{"compound": "InB2N3", "space_group": "#176", "method": "G0W0+BSE", "n at 589 nm including e–h interaction": 2.429}
{"compound": "KHBr2", "space_group": "I4/mcm", "system": "+3% shear strain between [001] and [100]", "method": "G0W0+BSE", "n at 589 nm including e–h interaction": 1.772}
{"compound": "YHfNO2", "space_group": "#24", "method": "HSE06+BSE", "n at 589 nm including e–h interaction": 2.395}
{"compound": "Ca4ZnO5", "space_group": "#79", "method": "HSE06+BSE", "n at 589 nm including e–h interaction": 2.052}
{"compound": "Rb2ZnHgF6", "space_group": "#225", "method": "G0W0+BSE", "n at 589 nm including e–h interaction": 1.563}
{"compound": "SiGe3N4O2", "space_group": "P1", "system": "+1.5% biaxial strain in the (001) plane", "method": "G0W0+BSE", "n at 589 nm including e–h interaction": 1.909}
{"compound": "GaBN2", "space_group": "#115", "system": "+2% [110] uniaxial strain", "method": "HSE06+BSE", "n at 589 nm including e–h interaction": 2.394}
{"compound": "zinc-blende beryllium sulphide", "space_group": "#216", "system": "ε_biax = -0.75% in the (111) plane", "method": "HSE06+BSE", "n at 589 nm including e–h interaction": 2.514}
{"compound": "SrMgYTaO6", "space_group": "#216", "method": "HSE06+BSE", "n at 589 nm including e–h interaction": 2.261}
{"compound": "BaSrCl4", "space_group": "#123", "system": "ε_biax = +0.8% in the (110) plane", "method": "HSE06+BSE", "n at 589 nm including e–h interaction": 1.853}
{"compound": "Ga5AlB2N8", "space_group": "#156", "system": "under 3 GPa", "method": "HSE06+BSE", "n at 589 nm including e–h interaction": 2.331}
{"compound": "PbMgYTaO6", "space_group": "#216", "method": "HSE06+BSE", "n at 589 nm including e–h interaction": 2.538}